Simulation summary

crystal; space group; theory; result
monoclinic Ti3W; P21/m, No. 11; r2SCAN, with independent particles; "optical constant k of the film at 193 nm 2.22; Re(ñ) of the film at 193 nm 0.87; thickness giving an optical density (OD) of 3 at a wavelength of 193 nm 51 nm"
Bi4InTe7; P-3m1; r2SCAN, with independent particles; "optical constant k of the film at 193 nm 1.11; Re(ñ) of the film at 193 nm 1.29"
orthorhombic dicalcium cuprate (Ca2CuO3); Immm, No. 71; r2SCAN with the gap of HSE06, with independent particles; "optical constant k of the film at 193 nm 0.58; Re(ñ) of the film at 193 nm 2.31; thickness giving an optical density (OD) of 3 at a wavelength of 193 nm 180 nm"
Mg2ZrCu; P4/nmm; r2SCAN, with independent particles; "optical constant k of the film at 193 nm 1.71; Re(ñ) of the film at 193 nm 0.71; thickness giving an optical density (OD) of 3 at a wavelength of 193 nm 68 nm"
monoclinic Na4Sn2Bi5; P2/m, No. 10; r2SCAN+rVV10, with independent particles; "optical constant k of the film at 193 nm 1.75; Re(ñ) of the film at 193 nm 1.08"
cubic Cu2CoO4; Fd-3m, No. 227; r2SCAN+U, with independent particles; "optical constant k of the film at 193 nm 0.61; Re(ñ) of the film at 193 nm 1.55"
inverse perovskite Sc3AlN; -; r2SCAN, with independent particles; "optical constant k of the film at 193 nm 2.15; Re(ñ) of the film at 193 nm 1.26; thickness giving an optical density (OD) of 3 at a wavelength of 193 nm 51 nm"
orthorhombic MgPt2Sn2; Pmmn, No. 59; r2SCAN+rVV10, with independent particles; "optical constant k of the film at 193 nm 1.96; Re(ñ) of the film at 193 nm 1.51"
orthorhombic ZnGeBiAs; I212121, No. 24; r2SCAN+rVV10, with independent particles; "optical constant k of the film at 193 nm 2.29; Re(ñ) of the film at 193 nm 1.05"
GdPt3Si; P4mm; r2SCAN+rVV10, with independent particles; "optical constant k of the film at 193 nm 1.57; Re(ñ) of the film at 193 nm 1.59"
tetragonal SrPdCuAl5; P4mm, No. 99; r2SCAN, with independent particles; "optical constant k of the film at 193 nm 1.68; Re(ñ) of the film at 193 nm 0.87; thickness giving an optical density (OD) of 3 at a wavelength of 193 nm 68 nm"
rhombohedral Hf2AsTe2; R-3m, No. 166; r2SCAN, with independent particles; "optical constant k of the film at 193 nm 1.90; Re(ñ) of the film at 193 nm 1.90; thickness giving an optical density (OD) of 3 at a wavelength of 193 nm 56 nm"